VCr2PtN in P4/mmm was studied in r2SCAN meta-GGA, where its colour CIELAB (L*) equals 79, its colour CIELAB (a*) equals -1, its colour CIELAB (b*) equals -1 and its colour CIELAB (C*) equals 1.
Within r2SCAN meta-GGA, Fe2CoAl in P4mm is found to have a colour CIELAB (L*) of 80, a colour CIELAB (a*) of -1, a colour CIELAB (b*) of 1 and a colour CIELAB (C*) of 1.
Fe2Ni in Immm was studied in r2SCAN meta-GGA, where its colour CIELAB (L*) equals 81, its colour CIELAB (a*) equals -2, its colour CIELAB (b*) equals 2 and its colour CIELAB (C*) equals 3.
Cu6TiMoSe8 in P-42m was studied in r2SCAN meta-GGA, where its colour CIELAB (L*) equals 62, its colour CIELAB (a*) equals -2, its colour CIELAB (b*) equals -4 and its colour CIELAB (C*) equals 5.
PtAsS4 in C2/m was studied in r²SCAN+rVV10, where its colour CIELAB (L*) equals 67, its colour CIELAB (a*) equals -4, its colour CIELAB (b*) equals -7 and its colour CIELAB (C*) equals 8.
La2Pt4Ge3Bi in P-4m2 was studied in r2SCAN meta-GGA, where its colour CIELAB (L*) equals 74, its colour CIELAB (a*) equals 2, its colour CIELAB (b*) equals 6 and its colour CIELAB (C*) equals 6.
Within r²SCAN+rVV10, rock salt yttrium antimonide is found to have a colour CIELAB (L*) of 69, a colour CIELAB (a*) of 0.00, a colour CIELAB (b*) of 1 and a colour CIELAB (C*) of 1.
Within r²SCAN+rVV10, ScTe5 in Cm is found to have a colour CIELAB (L*) of 74, a colour CIELAB (a*) of 1, a colour CIELAB (b*) of -1 and a colour CIELAB (C*) of 1.
Within r2SCAN meta-GGA, Ca2Ag2Si in C2/c is found to have a colour CIELAB (L*) of 81, a colour CIELAB (a*) of 0.00, a colour CIELAB (b*) of 1 and a colour CIELAB (C*) of 1.
Within r2SCAN meta-GGA, La3Pd4Ge2 in C2/m is found to have a colour CIELAB (L*) of 74, a colour CIELAB (a*) of 7, a colour CIELAB (b*) of 3 and a colour CIELAB (C*) of 8.
Mg2Ni3Ga in R-3m was studied in r2SCAN meta-GGA, where its colour CIELAB (L*) equals 80, its colour CIELAB (a*) equals 3, its colour CIELAB (b*) equals 7 and its colour CIELAB (C*) equals 8.
Within r²SCAN+rVV10, Ga5P3Te3 in Pmm2 is found to have a colour CIELAB (L*) of 67, a colour CIELAB (a*) of 0.00, a colour CIELAB (b*) of -3 and a colour CIELAB (C*) of 3.